First-principles data

Na4Rh3IrSe8 [R-3m], 193Ir Mössbauer spectroscopy
functional: DFT (r2SCAN)
iridium isomer shift referenced to metallic iridium: -1.02 mm/s

K2MnS3 [Cmcm]
functional: r2SCAN+rVV10
magnetic moment: 0.00 μB/atom

Ba4Pd3Zn [Pmm2]
functional: DFT (r2SCAN)
elastic constant C11: 47.7 GPa
elastic constant C12: 20.9 GPa
elastic constant C13: 20.5 GPa
elastic constant C22: 44.7 GPa
elastic constant C23: 21.3 GPa
elastic constant C33: 31.0 GPa

C15H13ClN2O [P21]
functional: r2SCAN+rVV10 shifted to the HSE06 gap
E_onset (direct absorption, α = 1/μm): 4.29 eV
calculated absorption onset energy minus bandgap: 0.06 eV
E_onset (direct absorption, α = 10/μm): 4.29 eV
direct contribution to the absorption coefficient at 589 nm: 0.00 per μm
ideal solar conversion efficiency of a 0.5 micron thick PV cell without phonon-assisted absorption: 0.0 %

HfSi2 [P6222]
functional: DFT (r2SCAN)
first-neighbor distance r(Si–Si): 2.65 Å
shortest Hf–Si bond length: 2.71 Å

Y4MgSe5 [I4/m]
functional: DFT (r2SCAN)
Y 4d contribution to N(E_F) in states per eV per Y atom: 0.80
Se 4p contribution to N(E_F) in states per eV per Se atom: 0.064

Y6Se2S3 [R-3m]
functional: DFT (r2SCAN)
magnetic moment: 0.10 μB/atom

SrPd [Cmcm]
functional: DFT (r2SCAN)
bulk modulus B: 43 GPa

BaCuScTeS2 [Cmcm]
functional: r2SCAN+SOC
spin splitting ΔE_VB: 0.00 meV
k-linear spin-splitting coefficient of the valence band: 0.00 eV Å
conduction-band spin splitting: 0.00 meV
conduction-band spin-splitting coefficient α: 0.00 eV Å

AgSc(SeO4)2 [C2/m]
functional: DFT (r2SCAN)
number of 4d electrons per silver atom in filled states: 9.9
centroid of the occupied Ag 4d PDOS (E_VBM = 0): -1.03 eV
number of 3d electrons per scandium atom in filled states: 1.1
centroid of the occupied Sc 3d PDOS (E_VBM = 0): -4.68 eV
number of 4p electrons per selenium atom in filled states: 1.4
centroid of the occupied Se 4p PDOS (E_VBM = 0): -6.84 eV

ScMn2Sn2 [I4/mmm]
functional: DFT (r2SCAN)
electronic density of states at the Fermi level N(E_F): 0.48 per eV per atom

Sc2NiCuGa4 [Amm2]
functional: DFT (r2SCAN)
Im ε_inter at ħω = 3 eV: 16
Im ε_inter at ħω = 5 eV: 9.6

C40 VSi2 [P6422]
functional: DFT (r2SCAN)
number of 3d electrons per vanadium atom in filled states: 4.2
V 3d-band center vs. E_F (occupied states): -2.13 eV
number of 3p electrons per silicon atom in filled states: 2.8
Si 3p-band center vs. E_F (occupied states): -4.81 eV

Ca9In4 [I4/m]
functional: DFT (r2SCAN)
Ca 3d contribution to N(E_F) in states per eV per Ca atom: 0.54
In 5s contribution to N(E_F) in states per eV per In atom: 0.017
In 5p contribution to N(E_F) in states per eV per In atom: 1.17

Rb4Hf5O12 [P-3m1]
functional: DFT (r2SCAN)
E_f: -3.19 eV per atom

YBe13 [Fm-3c]
functional: DFT (r2SCAN)
reflectivity for light of wavelength 450 nm: 44 %
reflectivity for light of wavelength 550 nm: 49 %
reflectivity for light of wavelength 633 nm: 48 %
reflectivity for light of wavelength 650 nm: 48 %

Fe4InSb12 [Im-3]
functional: DFT (r2SCAN)
calculated energy gap: 0.00 eV

Sr3Ag4Sn2 [C2/m]
functional: DFT (r2SCAN)
shortest Ag–Sn bond length: 2.79 Å
shortest Sr–Ag bond length: 3.27 Å

hexagonal BaTiS3 [P63/mmc]
functional: DFT (r2SCAN)
worst-axis ρ_0λ: 495 ×10⁻¹⁶ Ω m²

LaAgAu2 [Fm-3m]
functional: DFT (r2SCAN)
mean atoms-in-molecules (AIM) basin volume for La: 20.1 Å³
mean atoms-in-molecules (AIM) basin volume for Ag: 20.4 Å³
mean atoms-in-molecules (AIM) basin volume for Au: 25.0 Å³

Y6Co2Zn [Immm]
functional: DFT (r2SCAN)
electronic density of states at the Fermi level N(E_F): 0.78 per eV per atom

CrSbPoO6 [P-31c]
functional: r2SCAN+U
mean Bader effective charge Q_B of Cr: 1.89 e
mean Bader effective charge Q_B of Sb: 3.06 e
mean Bader effective charge Q_B of Po: 2.56 e
mean Bader effective charge Q_B of O: -1.25 e

Ca8ZnCo3Si8O28 [P-4]
functional: hybrid DFT (HSE06)
highest Co on-site moment magnitude within atom-centered spheres: 2.51 μB

Na2CeUTe4 [P2/m]
functional: r2SCAN+rVV10
shortest U–Te bond length: 3.17 Å
shortest Ce–Te bond length: 3.19 Å
shortest Na–Te bond length: 3.23 Å